DFT results

[PBEsol+D3(BJ)] HP3-silicon disulfide, lithium atom occupying a silicon lattice site, 1 out of 8: theoretical maximum gap around the Fermi energy = 1.449 eV, theoretical electronic gap between occupied and empty levels = 0.516 eV
[OFR2] Ba2OsInO6 in Fm-3m, lanthanum atom occupying a barium lattice site, 1 out of 8 (remark: not the ground state): theoretical maximum gap around the Fermi energy = 0.270 eV, theoretical electronic gap between occupied and empty levels = 0.000 eV
[DSH] Na4AuCoO5 in Cmcm: theoretical maximum gap around the Fermi energy = 5.112 eV, theoretical electronic gap between occupied and empty levels = 5.112 eV, largest local magnetic moment (spin contribution) = 3.234 Bohr magnetons
[r2SCAN] johachidolite (CaAlB3O7), cadmium atom occupying an aluminum lattice site, 1 out of 4: theoretical maximum gap around the Fermi energy = 5.006 eV, theoretical electronic gap between occupied and empty levels = 0.362 eV